Simulation summary

CoPtGeSi [Pm] by MACE-MPA-0 (machine-learned potential) -> isotropic shear modulus μ (Hill approximation) 73.82 GPa, isotropic Young's modulus in the Voigt–Reuss–Hill (VRH) scheme 193.7 GPa
Fe2CoPd2Ni [Amm2] by EAM (force field) -> isotropic shear modulus μ (Hill approximation) 50.87 GPa, isotropic Young's modulus in the Voigt–Reuss–Hill (VRH) scheme 138.0 GPa, Poisson's ratio (Voigt–Reuss–Hill average) 0.357, polycrystalline P-wave velocity 4.865 km s⁻¹, transverse acoustic velocity vT in polycrystalline form 2.296 km s⁻¹, Debye characteristic temperature from elastic data 329.9 K